intermetallic Hf2VZn (No. 123), (110) surface plane, thickness t = 16.2 Å; r²SCAN; electronic density of states near the Fermi level (within about 0.2 eV) 0.690 states/eV per atom; near-EF spin polarization -23.41 %; largest single-site spin moment (m_max) 2.496 Bohr magnetons
B2 VRu (Pm-3m), (110) surface, 4.2 Å film; HSE06; electronic density of states near the Fermi level (within about 0.2 eV) 0.711 states/eV per atom
intermetallic RuIr (No. 164), (10-10) surface plane, thickness t = 4.7 Å; r2SCAN+rVV10; electronic density of states near the Fermi level (within about 0.2 eV) 1.021 states/eV per atom
V2IrC (vanadium iridium carbide) (No. 160), (11-20) surface plane, thickness t = 5.6 Å; PBEsol; electronic density of states near the Fermi level (within about 0.2 eV) 1.022 states/eV per atom
intermetallic WRuCu2Al6 (No. 38), (010) surface plane, thickness t = 4.3 Å; HISS+SOC (remark: doubtful); electronic density of states near the Fermi level (within about 0.2 eV) 0.238 states/eV per atom
intermetallic ZrCuGa (No. 62), (100) surface plane, thickness t = 9.7 Å; HSE06; electronic density of states near the Fermi level (within about 0.2 eV) 0.635 states/eV per atom
Ti5WGe2Si2 (No. 65), (010) surface plane, thickness t = 8.7 Å; HISS; electronic density of states near the Fermi level (within about 0.2 eV) 0.425 states/eV per atom
intermetallic Ni2AuZn (No. 59), (100) surface plane, thickness t = 4.2 Å; r²SCAN; electronic density of states near the Fermi level (within about 0.2 eV) 1.275 states/eV per atom
FeN2 (iron nitride) (No. 58), (010) surface plane, thickness t = 6.8 Å; TM; electronic density of states near the Fermi level (within about 0.2 eV) 0.484 states/eV per atom
HfAlC2 (hafnium aluminum carbide) (No. 123), (110) surface plane, thickness t = 13.5 Å; optB88-vdW; electronic density of states near the Fermi level (within about 0.2 eV) 0.599 states/eV per atom
intermetallic YZrZn2 (No. 123), (110) surface plane, thickness t = 9.6 Å; LDA; electronic density of states near the Fermi level (within about 0.2 eV) 0.959 states/eV per atom
intermetallic Mg2Pd4Sn3, (001)-oriented film, film thickness ca. 9 Å, {0001} surface in the underlying hexagonal setting, Si substitution at the outermost Sn positions; optB88-vdW; electronic density of states near the Fermi level (within about 0.2 eV) 0.430 states/eV per atom